DFT results

rev-vdW-DF2 predicts that CH$_{3}$CH$_{2}$OH* → CH$_{3}$CH$_{2}$O* + H* on EtCp-precovered Rh(111) (1.9 EtCp/nm²) (1.57 nm² of surface per periodic cell) (remark: this method missed its lab check on clean surfaces' barriers; it binds differently on the clean surface; the clean surface's cell may differ in width) has an energy of the transition state less that on the clean surface, both relative to the gas of 0.00 eV.

rev-vdW-DF2 predicts that the surface step MoCl$_{4}$* + Al* → MoCl$_{3}$* + AlCl* on an Mo(321) slab carrying 5.4 preadsorbed Al atoms per nm² (1.11 nm² of surface per periodic cell) (remark: this method missed its lab check on clean surfaces' barriers; the clean surface was searched harder than the layer; only an estimate, as no saddle converged) has an energy of the transition state less that on the clean surface, both relative to the gas of 1.97 eV.

rev-vdW-DF2 gives the surface reaction SiH$_{3}$CH$_{3}$* → CH$_{3}$* + SiH$_{3}$* on CoSi(100) (Co/Si termination) precovered with 0.6 iPr-dad/nm² (1.56 nm² cell, iPr-dad: 1,4-diisopropyl-1,4-diazabutadiene) (remark: this method missed its lab check on clean surfaces' barriers; the barrier may be too high, as the path starts above the reactants' lowest state; the clean surface was searched harder than the layer; the clean surface's value is doubtful; the clean surface's cell may differ in width) an energy of the transition state less that on the clean surface, both relative to the gas of 0.30 eV.

optB88-vdW//rev-vdW-DF2 gives AlH$_{3}$(N(CH$_{3}$)$_{3}$)* → AlH$_{3}$* + N(CH$_{3}$)$_{3}$* on Ru(0001) precovered with 9.8 O per nm² (1.02 nm² of surface per periodic cell) (remark: the same calculation in rev-vdW-DF2 missed its lab check on clean surfaces' barriers; the barrier may be too high, as the path starts above the reactants' lowest state) an energy of the transition state less that on the clean surface, both relative to the gas of 0.70 eV.

RPBE//rev-vdW-DF2 gives the reaction PtCl2(CO)2* → PtCl2(CO)* + CO* on Si-terminated PtSi(011) (axes b < a < c) precovered with 17.7 Pt per nm² (1.58 nm² cell) (remark: the surface itself rearranges; the clean surface's value is doubtful) an energy of the transition state less that on the clean surface, both relative to the gas of -0.88 eV.

rev-vdW-DF2 gives the reaction SiH3Cl* → SiH2Cl* + H* on Si-terminated TaSi2(10-12) precovered with 7.9 Br per nm² (1.53 nm² cell) (remark: this method missed its lab check on clean surfaces' barriers; the layer has a lower arrangement that the search missed; the surface itself rearranges; may include a further rebuilding of the surface; it binds differently on the clean surface) an energy of the transition state less that on the clean surface, both relative to the gas of 1.74 eV.

r²SCAN+rVV10//rev-vdW-DF2 predicts that the reaction Ir(EtCp)(chd)* → Ir(EtCp)* + chd* on Ir(211) precovered with 7.7 NH per nm² (1.82 nm² cell, chd: 1,3-cyclohexadiene) (remark: the same calculation in rev-vdW-DF2 missed its lab check on clean surfaces' barriers; the barrier may be too high, as the path starts above the reactants' lowest state; it binds differently on the clean surface; the clean surface's value is doubtful) has an energy of the transition state less that on the clean surface, both relative to the gas of 3.41 eV.

RPBE//rev-vdW-DF2 predicts that the reaction Ni(EtCp)2* → Ni(cyclo[C(CHCH3)CHCHCHCH])(EtCp)* + H* on Ni/Si-terminated NiSi(111) precovered with 7.8 Ni per nm² (1.54 nm² cell) (remark: the clean surface was searched harder than the layer; it binds differently on the clean surface) has an energy of the transition state less that on the clean surface, both relative to the gas of 0.18 eV.

RPBE//rev-vdW-DF2 predicts that the elementary step Al(CH$_{3}$)$_{2}$Cl* → Al(CH$_{3}$)$_{2}$* + Cl* over Al/Co-terminated CoAl(110) with 14.3 Al adatoms per nm² (0.91 nm² of surface per periodic cell) (remark: the clean surface's value is doubtful; further bonds break past the saddle) has an energy of the transition state less that on the clean surface, both relative to the gas of -0.24 eV.

rev-vdW-DF2 gives the reaction Si3H8* → SiH3SiHSiH3* + H* on Si-terminated C54-TiSi2(111) precovered with 3.7 N(CH3)2 per nm² (1.36 nm² cell) (remark: this method missed its lab check on clean surfaces' barriers; the layer rearranges into a higher form than its reference, and a lower one may exist; it binds differently on the clean surface; the clean surface's value is doubtful) an energy of the transition state less that on the clean surface, both relative to the gas of 0.90 eV.

RPBE//rev-vdW-DF2 gives the reaction Ni(CH2CHCH2)(Cp)* → Ni(CH2CHCH)(Cp)* + H* on Si-terminated NiSi2(111) precovered with 15.6 Ni per nm² (1.15 nm² of surface per periodic cell) (remark: it binds differently on the clean surface) an energy of the transition state less that on the clean surface, both relative to the gas of -0.15 eV.

rev-vdW-DF2 predicts that Si$_{3}$H$_{8}$* + I* → SiH$_{3}$SiH$_{2}$SiH$_{2}$* + HI* on Mo$_{3}$Si(110) (Si termination, precovered with 5.9 I per nm²) (1.35 nm² of surface per periodic cell) (remark: this method missed its lab check on clean surfaces' barriers; the layer rearranges into a higher form than its reference, and a lower one may exist; it binds differently on the clean surface) has an energy of the transition state less that on the clean surface, both relative to the gas of 3.79 eV.

RPBE//rev-vdW-DF2 predicts that the reaction CoCl2* → CoCl* + Cl* on Si-terminated CoSi2(111) precovered with 9.0 Cl per nm² (1.12 nm² cell) (remark: the saddle has no imaginary mode on a rigid slab; the surface itself rearranges; the layer rearranges into a higher form than its reference, and a lower one may exist; may include a further rebuilding of the surface; the saddle is mainly another motion than the bond's breaking) has an energy of the transition state less that on the clean surface, both relative to the gas of 3.88 eV.